At the LDA level, Ga2In2AsP2Sb (#3) (-1% biaxial strain parallel to (100)) shows an energy relative to the unstrained cell of 1.555 meV/atom and a mean in-plane stress, positive in tension of -0.974 GPa.
At the PET-OMAD-S (machine-learned potential) level, ordered Sc0.75Ga0.25N (#65) (-1.5% (010) biaxial strain, out-of-plane dimension fixed) shows an energy relative to the unstrained cell of 8.101 meV/atom and a mean in-plane stress, positive in tension of -8.415 GPa.
According to r2SCAN, Zn3BeTe4 (#121) (+2% biaxial strain parallel to (001)) has an energy relative to the unstrained cell of 4.973 meV/atom and a mean in-plane stress, positive in tension of 1.440 GPa.
According to PBEsol, delafossite InAgO2 (#166) (uniaxially strained by +1% along [11-20]) has an energy relative to the unstrained cell of 0.480 meV/atom and a uniaxial stress, positive in tension of 1.276 GPa.
According to LDA, Cd4SSeTe2 (P-42m) (+4.5% shear strain between [001] and [100]) has an energy relative to the unstrained cell of 3.895 meV/atom and a shear stress of 0.941 GPa.
According to LDA, Sn3HfS3Se5 (#156) (uniaxially strained by +1.5% along [11-20]) has an energy relative to the unstrained cell of 1.686 meV/atom and a uniaxial stress, positive in tension of 1.559 GPa.
At the PET-OMat-S (machine-learned potential) level, HfSr2O4 (#55) (+3% biaxial strain parallel to (001)) shows an energy relative to the unstrained cell of 18.87 meV/atom and a mean in-plane stress, positive in tension of 6.326 GPa.
At the PET-OMat-S (machine-learned potential) level, monoclinic Y2O3 (#12) (+3.38% shear deformation between [100] and [010]) shows an energy relative to the unstrained cell of 4.531 meV/atom and a shear stress of 3.084 GPa.
According to r2SCAN, Bi2O2Se (#139) (+1.2% shear deformation between [100] and [001]) has an energy relative to the unstrained cell of 0.076 meV/atom and a shear stress of 0.109 GPa.
According to r2SCAN, Sc2O2S (#164) (uniaxially strained by -4.5% along [0001]) has an energy relative to the unstrained cell of 17.99 meV/atom and a uniaxial stress, positive in tension of -9.189 GPa.
According to r2SCAN, Na2Ga2OSe3 (C2) (+0.5% uniaxial strain along [010]) has an energy relative to the unstrained cell of 0.076 meV/atom and a uniaxial stress, positive in tension of 0.217 GPa.
At the optB88-vdW level, AuSiAs (#160) (uniaxially strained by +3% along [11-20], zero transverse strain) shows an energy relative to the unstrained cell of 6.055 meV/atom and a uniaxial stress, positive in tension of 2.674 GPa.